Computed values

Formula & Symmetry & Theory & Remark & Mixing enthalpy with respect to C2/m ScBi2S4Cl and C2/m ScBi2Se4Cl [meV/atom] \\
\hline
ScBi2SeS3Cl & Cm, monoclinic & r2SCAN & doubtful: it includes the strain energy of another functional's geometry & -3.154 \\